According to r2SCAN + spin-orbit coupling, tetragonal EuSrH$_{2}$Br$_{2}$ in P4mm has a spin magnetization of 0.64 T.
At the hybrid DFT (HSE06) level, ZnFeTi(PO4)3 in R3c shows a theoretical direct gap E$_{g}$^dir of 4.16 eV.
At the DFT (r2SCAN) level, CsRuV2O8 in No. 12 shows a theoretical VBM–CBM gap of 1.04 eV.
At the DFT (r2SCAN) level, tetragonal Ga$_{9}$AgY$_{2}$ in P4/mmm shows a principal EFG component V$_{zz}$ at the Y site of 0.47 ×10²¹ V/m², an asymmetry parameter of the electric field gradient at Y of 0.00, a principal EFG component V$_{zz}$ at the Ag site of 1.06 ×10²¹ V/m² and an asymmetry parameter of the electric field gradient at Ag of 0.00.
According to DFT (r2SCAN), La4Ag3Ga in P4/mmm has an interband contribution to ε$_{2}$ at 3 eV of 9.1 and an interband contribution to ε$_{2}$ at 5 eV of 5.4.
At the DFT (r2SCAN) level, La3NiSn2 in Pnma shows an atomic volume of 29.9 Å³ per atom.
At the DFT (r2SCAN) level, Ba6PdPtAg2 in P21/c shows a ρλ along the worst axis of 65.9 ×10⁻¹⁶ Ω m².
According to DFT (r2SCAN), filled skutterudite Co$_{4}$BaSb$_{12}$ has a magnetic moment of 0.12 μ_B/atom.